Simulation summary

Formula, Space group, Case, Functional, Remark, Result
dissociation of H₂NCH₂CH₂NH₂ into NH₂CHCH₂NH₂ and H in the gas phase, -, parent molecule: ethylenediamine, B2GP-PLYP-D3(BJ)//ωB97X-D3(BJ), not checked against measurements, 0 K bond dissociation energy 3.74 eV
gas-phase reaction SbH2(NHMe) → SbH3 + HN=CH2, -, -, PBE0-D3(BJ), -, transition-state imaginary wavenumber (magnitude) 856 cm^-1; breaking C-H bond length in the transition state 2.065 Å; breaking Sb-N bond length in the transition state 2.171 Å; d(Sb-H) of the forming bond in the transition state 2.097 Å
O-deficient site (V_O) with added F close to the a-HfO₂/a-In₂O₃ interface, -, 5.4 Å into the amorphous HfO2 from interface 1, HISS, one site in one model; shallow levels aren't counted, charge state stable throughout the band gap of amorphous In₂O₃ 1 e
surface reaction Al(CH₃CH(CH₂)CH₃)F(ads) → Al(CH₃CH(CH₂)CH₃)(ads) + F(ads) on CoAl(110) with Al/Co termination, -, -, rev-vdW-DF2, this method missed its lab check, "intrinsic activation energy of the surface step, from the adsorbed reactant 0.61 eV"
"hydroxylated monoclinic ZrO2(-111), with 4.5 bridging OH per nm²", -, "surface Zr atom (bonded to 8 O; 1.9 Å below the adsorbate-free surface's top heavy atom) beside reacted SiH2Cl2 (split into SiH2 (on O) and 2 × Cl (on Zr)), coverage 0.75 per nm²", r2SCAN ΔSCF on r2SCAN+rVV10 geometries, "its lab check passed, but had no case like this; other products may be lower; less sure for a transition metal in a compound", "Zr 3d5/2 core-level shift with respect to the substrate line 0.08 eV; Zr 3d5/2 CLS in the initial-state approximation, relative to the substrate peak 0.02 eV; screening component of the substrate-referenced zirconium 3d5/2 binding-energy shift 0.06 eV"
amorphous fluorinated silicon oxide (SiOF) with 7 at.% fluorine (simulation cell Si₃₆F₈O₆₈), -, "reaction Si-O + H2O → Si-OH + H-O of one molecule with one Si-O bond, at one 1.63 Å bond picked as typical, with the attacked Si bonded to 4 O, and the leaving O to 2 Si at an angle of 130° to the bond", r2SCAN+rVV10, this method missed its lab check on reaction energies; the glass is a bond-switching model, product-state energy with the free molecule plus empty glass as the zero of energy (negative = more stable) 0.24 eV
gas-phase reaction MoOCl4 + SiH3OH → Mo(OSiH3)(OH)Cl4, -, "second reactant: a molecular model of a lone silanol, in its smallest model; surface modeled: silica", ωB97X-D3(BJ), -, Hirshfeld charge of Mo in the first reactant 0.82 e; H–O interatomic distance for the bond undergoing reaction in the second reactant 0.96 Å; Mayer bond order of the reacting H-O bond in the second reactant 0.94
copper (Cu), "Fm-3m, no. 225", substitutional Mg on the Cu site at the maximum of the generalized stacking fault energy (GSFE) curve for 1/2[1-10] slip on the (110) plane, r2SCAN, not checked against measurements, "ΔE_seg (site adjacent to the fault plane, nearest position, negative = segregation favored) -0.099 eV; segregation energy at the lowest-energy site near the fault (negative = bound) -0.115 eV"
the gas-phase ligand exchange Ru(Me-amd)2(CO)2 + BH3 → RuH(Me-amd)(CO)2 + BH2N(C(CH3)(NCH3))(CH3), -, "Me-amd: N,N'-dimethylacetamidinate", transition-state theory with Eckart tunneling on PW6B95-D3(BJ)//ωB97X-D3(BJ), "not checked against measurements; in ωB97M-V at 300 °C it's limited by collisions, so only an upper bound; overstated, as the saddle lies below the reactants; the pair may be trapped as a complex", decadic logarithm of the reaction rate constant in cm³ per molecule per second at 100 °C in the high-pressure limit -9.2; decadic logarithm of the reaction rate constant in cm³ per molecule per second at 200 °C in the high-pressure limit -9.2; decadic logarithm of the reaction rate constant in cm³ per molecule per second at 300 °C in the high-pressure limit -9.4; decadic logarithm of the reaction rate constant in cm³ per molecule per second at 400 °C in the high-pressure limit -10.0
a-In-Ga-Zn-O (In:Ga:Zn = 5:1:3) containing an H_i defect, -, mean over O sites bonded to 4 In, r2SCAN, a learned potential made the glass; not checked against measurements, ΔE vs the average O site for the +1 charge state 0.08 eV
"unsupported w-AlN(10-10) film (P6_3mc, 6 cation layers)", -, bare, r2SCAN+rVV10, not checked against measurements, "effective co-ordination number of cation layer 1, counting inwards from each face and averaging the two 3.4; effective co-ordination number of cation layer 2, counting inwards from each face and averaging the two 4.0; effective co-ordination number of cation layer 3, counting inwards from each face and averaging the two 4.0"
"acetic acid adsorbed on Ru(0001), with a quarter layer of O in hcp hollows (2×2)", -, "coverage 0.99 per nm², intact", r2SCAN+rVV10, not checked against measurements, "adsorption energy, defined as E(adsorbate/surface) − E(surface) − E(free adsorbate) -1.38 eV"